Computed values

r²SCAN predicts that an Al atom (bonded to 3 O at 1.81 to 1.83 Å and 1 Mo at 2.70 Å; 2.3 Å into the amorphous Al2O3 from the electrode's outer plane) in a stack of amorphous Al2O3 between Mo(110) electrodes (remark: one small model of the interface; the stack has a lower, rebuilt form) has a Bader charge of Al (ground state) of 2.04 e and a gain of electrons on the atom with a core hole (in the bands within about 1 eV of the Fermi level) of 0.04.
r²SCAN gives C on N's site next to Ga on Al's site in wurtzite AlN in P63mc (charge -1, atom: Al with 1 C at 1.89 Å and 3 N at 1.91 to 1.92 Å, 1.9 Å from the defect) a Bader charge of Al (ground state) of 2.38 e and a change in the Bader charge of Al (from the perfect crystal) of -0.03 e.
r²SCAN gives the Al_Ti–F_O center in tetragonal strontium titanium trioxide in I4/mcm (charge 0, on the O site with 2 Ti at 1.96 Å and 4 Sr at 2.76 Å, atom: Al with 5 O at 1.85 to 1.91 Å and 1 F at 1.95 Å, part of the defect) a Bader charge of Al (ground state) of 2.52 e.
r²SCAN predicts that zirconium trialuminide (ZrAl3) in I4/mmm (ZrAl3 prototype, tI16) has a Bader charge of Al (on the site beside 8 Al and 4 Zr, the lower of its 2 distinct values) of -0.33 e, a Bader charge of Al (on the site beside 8 Al and 4 Zr, the higher of its 2 distinct values) of -0.23 e, a Bader charge of Zr (on the site beside 12 Al) of 0.81 e and a Bader charge of Al (on the site beside 4 Zr and 8 Al) of -0.26 e.
r²SCAN predicts that the Al_Zr–Ca_Zr center in monoclinic zirconium(IV) oxide (charge -3, atom: Al with 6 O at 1.83 to 2.12 Å, part of the defect) has a Bader charge of Al (ground state) of 2.52 e.
r²SCAN predicts that an added Al atom (bonded to 1 O at 1.81 Å and 3 N at 1.84 to 1.93 Å; 0.3 Å outside the electrode's outer plane) at Al on Ta's site (0.3 Å outside the electrode's outer plane) in a stack of (001)-oriented monoclinic HfO2 between (001)-oriented TaN electrodes (remark: one small model of the interface; the stack has a lower, rebuilt form; includes a wider rearrangement of the stack) has a Bader charge of Al (ground state) of 2.48 e.
r2SCAN on r2SCAN+rVV10 geometries gives a surface Al atom (bonded to 5 O; 4.1 Å below the adsorbate-free surface's top heavy atom) beside the adsorbed product of the step O-H* + SiH(NMe2)3 → O-SiH(NMe2)2* + HNMe2 on chlorinated α-Al2O3(0001) (5.1 terminal Cl/nm², 5.1 bridging OH/nm²) (adsorbed at an areal density of 0.73/nm²) (remark: the product may have lower forms) a Bader charge of Al (ground state) of 2.50 e and a Bader charge of Al (with the core hole, counting its charge) of 2.95 e.
r2SCAN on r2SCAN+rVV10 geometries predicts that a surface Al atom (bonded to 9 Al, and to Ru of the adsorbate; 0.1 Å above the adsorbate-free surface's top heavy atom) beside the adsorbed product of the step RuCp2 → Ru(C5H5)* + C5H5* on clean Al(111) surface (adsorbed at an areal density of 0.91/nm²) (remark: the product may have lower forms) has a Bader charge of Al (ground state) of 0.69 e and a Bader charge of Al (with the core hole, counting its charge) of -0.80 e.
r2SCAN on r2SCAN+rVV10 geometries gives an Al atom (bonded to 3 C, and to As of the surface) of intact adsorbed AlEt3 on pristine GaAs (110) facet (adsorbed at an areal density of 0.74/nm²) (remark: partly dissociated, with a bond stretched by over 18%) a Bader charge of Al (ground state) of 2.20 e, a Bader charge of Al (with the core hole, counting its charge) of 1.88 e and an adsorbate's gain of Bader electrons with the core hole (which overstates the charge transfer) of 0.64.